formula & symmetry & system & functional & result & expt. \\
\hline
intermetallic HfMnFe2Co4 & I4/mmm & - & phonons alone in PBEsol, with the spins held in order, at 300 K & ρ_ph(300 K) 28.66 μΩ·cm; electronic mean free path ℓ (300 K, phonon scattering only) 11.2 nm & - \\
Ta2N & P-3m1 & spin-orbit: if heavy & the Boltzmann equation for a metal (on r²SCAN's electron-phonon coupling, with PBEsol's spin-orbit correction) & ρ_ph(300 K) 19.30 μΩ·cm; r2SCAN electron-phonon resistivity at 300 K in the lowest-resistivity direction, including any SOC correction 13.52 μΩ·cm; resistivity along the most resistive direction divided by that along the least resistive (r²SCAN, any spin-orbit correction included) 1.82; electron λ_mfp (300 K, r2SCAN, any SOC correction applied) 5.5 nm; electron transport relaxation time τ_tr at 300 K (Drude model, r2SCAN, incl. any SOC correction) 6.7 fs; 300 K resistivity of 8-nm-wide square nanowires from r2SCAN, corrected for spin-orbit interaction where applicable 22.5 μΩ·cm & Ta2N (hexagonal): resistivity 263 μΩ cm \\
C3 Hf2 N1 Sc1 Zr1 & R3m & spin-orbit: if heavy & the Boltzmann equation for a metal (on r²SCAN's electron-phonon coupling, with PBEsol's spin-orbit correction) & ρ_ph(300 K) 25.53 μΩ·cm; r2SCAN electron-phonon resistivity at 300 K in the lowest-resistivity direction, including any SOC correction 23.58 μΩ·cm; resistivity along the most resistive direction divided by that along the least resistive (r²SCAN, any spin-orbit correction included) 1.30; electron λ_mfp (300 K, r2SCAN, any SOC correction applied) 14.1 nm; electron transport relaxation time τ_tr at 300 K (Drude model, r2SCAN, incl. any SOC correction) 21.3 fs; 300 K resistivity of 8-nm-wide square nanowires from r2SCAN, corrected for spin-orbit interaction where applicable 62.1 μΩ·cm & - \\
iron cobalt silicide (Fe5Co7Si4) & P-43m & - & phonons alone in PBEsol, with the spins held in order, at 300 K & ρ_ph(300 K) 8.64 μΩ·cm; electronic mean free path ℓ (300 K, phonon scattering only) 14.8 nm & - \\
hafnium nitride (Hf2N) & P-3m1 & spin-orbit: if heavy & the Boltzmann equation for a metal (on r²SCAN's electron-phonon coupling, with PBEsol's spin-orbit correction) & ρ_ph(300 K) 42.45 μΩ·cm; r2SCAN electron-phonon resistivity at 300 K in the lowest-resistivity direction, including any SOC correction 38.51 μΩ·cm; resistivity along the most resistive direction divided by that along the least resistive (r²SCAN, any spin-orbit correction included) 1.16; electron λ_mfp (300 K, r2SCAN, any SOC correction applied) 3.2 nm; electron transport relaxation time τ_tr at 300 K (Drude model, r2SCAN, incl. any SOC correction) 6.7 fs; 300 K resistivity of 8-nm-wide square nanowires from r2SCAN, corrected for spin-orbit interaction where applicable 50.1 μΩ·cm & - \\
Ti5Ge2Si & I4/mcm & spin-orbit: if heavy & phonons alone in r²SCAN, at 300 K & ρ_ph(300 K) 62.53 μΩ·cm; electron mean free path λ (300 K) 3.6 nm & - \\
As2 Lu3 Se1 & Immm & spin-orbit: if heavy & the Boltzmann equation for a metal (on r²SCAN's electron-phonon coupling, with PBEsol's spin-orbit correction) & ρ_ph(300 K) 15.87 μΩ·cm; r2SCAN electron-phonon resistivity at 300 K in the lowest-resistivity direction, including any SOC correction 15.34 μΩ·cm; resistivity along the most resistive direction divided by that along the least resistive (r²SCAN, any spin-orbit correction included) 1.06; electron λ_mfp (300 K, r2SCAN, any SOC correction applied) 13.4 nm; electron transport relaxation time τ_tr at 300 K (Drude model, r2SCAN, incl. any SOC correction) 15.0 fs; 300 K resistivity of 8-nm-wide square nanowires from r2SCAN, corrected for spin-orbit interaction where applicable 29.6 μΩ·cm & - \\
intermetallic K2Ba6Pt3 & P-3m1 & spin-orbit: if heavy & the Boltzmann equation for a metal (on r²SCAN's electron-phonon coupling, with PBEsol's spin-orbit correction) & ρ_ph(300 K) 26.40 μΩ·cm; r2SCAN electron-phonon resistivity at 300 K in the lowest-resistivity direction, including any SOC correction 22.13 μΩ·cm; resistivity along the most resistive direction divided by that along the least resistive (r²SCAN, any spin-orbit correction included) 1.94; electron λ_mfp (300 K, r2SCAN, any SOC correction applied) 15.9 nm; electron transport relaxation time τ_tr at 300 K (Drude model, r2SCAN, incl. any SOC correction) 30.1 fs; 300 K resistivity of 8-nm-wide square nanowires from r2SCAN, corrected for spin-orbit interaction where applicable 53.9 μΩ·cm & - \\
titanium molybdenum silicide (TiMoSi4) & F222 & spin-orbit: if heavy & phonons alone in r²SCAN, at 300 K & ρ_ph(300 K) 25.45 μΩ·cm; electron λ_mfp (300 K, r2SCAN, any SOC correction applied) 10.0 nm & - \\
Sc3MgO & Pm-3m & spin-orbit: if heavy & phonons alone in r²SCAN, at 300 K & ρ_ph(300 K) 27.90 μΩ·cm; electron λ_mfp (300 K, r2SCAN, any SOC correction applied) 8.1 nm & - \\
cobalt boride (Co2B) & I4/mcm & - & phonons alone in PBEsol, with the spins held in order, at 300 K & ρ_ph(300 K) 15.22 μΩ·cm; electronic mean free path ℓ (300 K, phonon scattering only) 8.5 nm & resistivity 33 μΩ cm (298 K) \\
Li3MgCu2GaSi & P-4m2 & spin-orbit: if heavy & phonons alone in r²SCAN, at 300 K & ρ_ph(300 K) 7.88 μΩ·cm; electron λ_mfp (300 K, r2SCAN, any SOC correction applied) 17.1 nm & - \\